First-principles data

With r2SCAN+rVV10, we obtain for the band of the rock of CH3 bonded to Al and Rh (the higher in wavenumber of 2 such; one mode per cell) at the reacting site before the step Cl* + AlMe2* → AlMe2Cl (earlier: AlMe2Cl monomer dissociates at its bond to Cl) on bare (111)-oriented Rh (cell covering 1.0 square nanometres) (remark: not checked against measurements) an infrared intensity per cell for polarization perpendicular to the surface of 0.0 km/mol. With RPBE//rev-vdW-DF2, we obtain for Al(CH3CH(CH2)CH3)(acac) adsorbed on Al/Ru-terminated RuAl(110) (acac: acetylacetonate) (remark: the same calculation in rev-vdW-DF2 missed its lab check) a formation energy referenced to solid Al and gas-phase CH4, H2O and H2 of 7.71 eV. Calculations on Li replacing Ga complexed with Ge replacing Ga (Li_{Ga}–Ge_{Ga}) in hexagonal gallium mononitride (charge -1, atom: Ge with 4 N at 1.82 to 1.90 Å, part of the defect) with HSE06 ΔSCF on r2SCAN geometries (remark: such values missed their lab check) yield a Ge 2p core-level binding energy shift relative to substitutional Ge on the Ga site in charge state +1 of -0.99 eV. Calculations on Al(acac)I2 adsorbed on Al-terminated NiAl(100) (acac: acetylacetonate) with detailed balance with unit sticking on r2SCAN+rVV10//rev-vdW-DF2 (remark: the same calculation in rev-vdW-DF2 missed its lab check on binding energies) yield a base-10 logarithm of the desorption rate constant in s⁻¹ at 200 °C of -23.4, a base-10 logarithm of the desorption rate constant in s⁻¹ at 300 °C of -15.9 and a base-10 logarithm of the desorption rate constant in s⁻¹ at 400 °C of -10.7.